Task: estimate the HSE06-D3(BJ)//r2SCAN+rVV10 result for a neutral P atom on N's site in clean (11-20) surface of AlN (simulation box cross-sectional area: 1.07 nm2) (remark: r2SCAN+rVV10 missed its lab check).
Answer: segregation energy from the fifth atomic layer to the top atomic layer (negative if favourable) -3.21 eV, segregation energy from the fifth atomic layer to the second atomic layer (negative if favourable) -0.46 eV, segregation energy from the fifth atomic layer to the third atomic layer (negative if favourable) -0.37 eV and segregation energy from the fifth atomic layer to the fourth atomic layer (negative if favourable) -0.04 eV

Q: What does r2SCAN+rVV10 give for a neutral Ge atom on Si's site in 4H-SiC(11-20) covered by adsorbed hydrogen (simulation box cross-sectional area: 1.07 nm2) (remark: this method missed its lab check)?
A: The segregation energy from the fifth atomic layer to the top atomic layer (negative if favourable) is -0.21 eV, the segregation energy from the fifth atomic layer to the second atomic layer (negative if favourable) is -0.02 eV, the segregation energy from the fifth atomic layer to the third atomic layer (negative if favourable) is -0.01 eV and the segregation energy from the fifth atomic layer to the fourth atomic layer (negative if favourable) is 0.00 eV.

Task: estimate the r2SCAN+rVV10 result for a neutral Al atom on Ga's site in bare GaN(11-20) surface (slab model with a 1.14 nm² lateral cell) (remark: this method missed its lab check).
Answer: segregation energy from the fifth atomic layer to the top atomic layer (negative if favourable) 0.29 eV, segregation energy from the fifth atomic layer to the second atomic layer (negative if favourable) -0.04 eV, fifth-to-third atomic layer segregation energy ΔE_seg (negative when energetically favored) 0.03 eV and segregation energy from the fifth atomic layer to the fourth atomic layer (negative if favourable) -0.01 eV

Task: estimate the r2SCAN+rVV10 result for a neutral B atom on Si's site in H-covered (11-20) face of 4H-SiC (slab model with a 1.07 nm² lateral cell) (remark: this method missed its lab check; may include the trapping of the dopant's carrier).
Answer: segregation energy from the fifth atomic layer to the top atomic layer (negative if favourable) -0.74 eV, fifth-to-third atomic layer segregation energy ΔE_seg (negative when energetically favored) 0.01 eV, segregation energy from the fifth atomic layer to the fourth atomic layer (negative if favourable) -0.01 eV and segregation energy from the fifth atomic layer to the top atomic layer, with that site's H gone to the gas as ½ H2 (negative if favourable) -2.05 eV

Task: estimate the r2SCAN+rVV10 result for a neutral P atom on Si's site in H-covered (11-20) face of 4H-SiC (slab model with a 1.07 nm² lateral cell) (remark: this method missed its lab check).
Answer: segregation energy from the fifth atomic layer to the top atomic layer (negative if favourable) -0.18 eV, segregation energy from the fifth atomic layer to the second atomic layer (negative if favourable) -0.06 eV, fifth-to-third atomic layer segregation energy ΔE_seg (negative when energetically favored) 0.02 eV, segregation energy from the fifth atomic layer to the fourth atomic layer (negative if favourable) -0.01 eV and segregation energy from the fifth atomic layer to the top atomic layer, with that site's H gone to the gas as ½ H2 (negative if favourable) -1.63 eV